Computed values

| Compound | Space group | Case | Functional | DOS near E$_F$ (about ±0.4 eV) [states/eV per atom] |
|---|---|---|---|---|
| Pd$_2$AuInSn | P3m1, trigonal | $\mathrm{Cd_{Pd}}$ (next to 3 Au, 2 In, 3 Pd and 3 Sn), 1/12 substitution | WC | 0.377 |